DFT results

GaAlO$_3$ (space group R-3) / MACE-MPA-0 (machine-learned potential) / E$_f$: -2.56 eV/atom